With r2SCAN shifted to the HSE06 gap, we obtain for Sr2Nb2O7 (Cmc21) a zero-frequency electronic refractive index of 2.06, an ε$_{∞}$ of 4.24, a RI at 589 nm of 2.11, a double refraction at long wavelengths of 0.042, an optical birefringence at 589 nm of 0.045 and an Abbe number of 28. Experimentally, Sr2Nb2O7 (Cmc21) has a refractive index of 2.06 (at 589 nm, least principal value).

With r2SCAN+rVV10 shifted to the HSE06 gap, we obtain for monoclinic Ag$_{2}$AmBr$_{8}$ (C2/m, #12) a zero-frequency electronic refractive index of 2.42, an ε$_{∞}$ of 5.87, a RI at 589 nm of 2.22, a double refraction at long wavelengths of 0.397, an optical birefringence at 589 nm of 0.612 and a direct-transition absorption onset at α = 1 × 10⁴ cm⁻¹ of 0.98 eV.

With r2SCAN+rVV10 shifted to the HSE06 gap, we obtain for orthorhombic AgNpRbSe$_{3}$ (Cmcm, #63) a zero-frequency electronic refractive index of 2.54, an ε$_{∞}$ of 6.46, a RI at 589 nm of 3.20, a double refraction at long wavelengths of 0.346, an optical birefringence at 589 nm of 1.333 and a direct-transition absorption onset at α = 1 × 10⁴ cm⁻¹ of 1.81 eV.

With r2SCAN+rVV10 shifted to the HSE06 gap, we obtain for triclinic C$_{18}$H$_{9}$BBrF$_{2}$N$_{3}$ (P$\bar{1}$, #2) a zero-frequency electronic refractive index of 2.08, an ε$_{∞}$ of 4.31, a RI at 589 nm of 2.82, a double refraction at long wavelengths of 0.919, an optical birefringence at 589 nm of 2.403 and a direct-transition absorption onset at α = 1 × 10⁴ cm⁻¹ of 2.22 eV.